DFT results

With r2SCAN+rVV10, we obtain for MoCl5 adsorbed on a full inhibitor layer of butylphosphonic acid (bound by BuPO3H2 → PC4H10O3* + ½ H2; 5.9 per nm²) on bare (110) face of molybdenum (supercell area of 1.54 nm²) (remark: the adsorbed precursor is ionized, so this holds only at about one per cell) a d_min(Mo_molecule–H_inhibitor) of 2.77 Å, a vertical distance of the precursor's Mo above the undisturbed layer's highest heavy atom of 2.9 Å and a sum of the Bader net atomic charges over the adsorbed molecule of -0.68 e. Calculations on the gas-phase dissociative ionization e⁻ + AlH2(nPr) → AlH(nPr) + H⁺ + 2 e⁻ with CCSD(T)//ωB97X-D3(BJ) (remark: not checked against measurements) yield a thermodynamic threshold (T = 0 K) of 17.20 eV. Calculations on a bilayer of α-In2Se3-type Ga2S3 (fourfold side down) on α-In2Se3-type Ga2S3 (fourfold side up) in AcBbA AcCbA stacking (sites lettered from the bottom, anions in capitals) with LDA (remark: not checked against measurements) yield an energy relative to AcBbA BaAcB stacking of 54.47 meV per unit cell and an interlayer gap Δz between the interfacial atomic planes of 3.764 Å. With r2SCAN, we obtain for the 12 O atoms (those within 4 Å of the defect) at an O vacancy holding one H (charge +1; as H on metal; the missing O was bonded to 2 In and 1 Ga; nearest metals Ga at 1.7 Å, In at 2.2 Å, In at 2.3 Å, Zn at 2.7 Å and Zn at 3.5 Å) in amorphous mixed oxide of indium, gallium and zinc in the atomic proportions 4:2:3 (remark: not checked against measurements; a learned potential made the glass; without the cell's charged background, about 0.2 eV higher per unit of positive charge) a mean initial-state chemical shift in O 1s binding energy with respect to the same sites in the defect-free host of 0.12 eV. Calculations on the reaction O-H* + RuCp2 → O-Ru(C5H5)* + CpH (RuCp2 = bis(cyclopentadienyl)ruthenium) on O-terminated TiN(111) with 1 ML O on the sites of the next N layer and H on 1/3 of the O atoms (supercell area 0.93 nm², p_gas = 10 Pa) with transition-state theory on optB88-vdW//r2SCAN+rVV10 (remark: r2SCAN+rVV10 missed its lab check on sticking probabilities; the path was followed in a higher electronic state) yield an E_a(from adsorbed state, 250 °C) in the Arrhenius rate law of 2.13 eV, a common logarithm of the forward reaction rate coefficient (per second, from the adsorbed state) at 250 °C of -7.5, a log10 of the reverse rate constant in s⁻¹ at 250 °C of 9.4 and a base-10 logarithm of the reactive sticking coefficient, 250 °C of -15.5. Calculations on the reaction RuO4 → RuO4* (between the inhibitors) at a full inhibitor layer of butylphosphonic acid (bound by BuPO3H2 → PC4H10O3* + ½ H2; 5.7 per nm²), less one molecule per cell, on bare Ru(0001) (1.57 nm² cell) with r2SCAN+rVV10 (remark: not checked against measurements; other bonds change too; the reference layer relaxed to a lower form; the top may be a constrained point on the way into the layer) yield a transition-state energy referenced to the reactants at infinite separation of -1.41 eV. With HSE06, we obtain for wurtzite-type AlN with magnesium substituted on 16.7% and titanium on 16.7% of the cation sites (zero pressure, one Al32Mg8Ti8N48 SQS) (remark: the same calculation in r2SCAN+rVV10 missed its lab check) a thickness-mode electromechanical coupling coefficient kt² of 11.5 %. With RPBE on rescaled rev-vdW-DF2 geometries, we obtain for a single Sb-for-Ni substitution 4.0 Å under the mixed Ni–Si termination of NiSi(111) (axes chosen so that b < a < c) (remark: the same calculation in rev-vdW-DF2 missed its lab check on pure metals; metastable, as a structure with a displaced host atom lies over 1 eV lower) a substitution energy of Sb for Ni (Sb referenced to gas-phase SbH3 minus 3/2 H2, Ni to ferromagnetic bulk Ni) of 3.13 eV.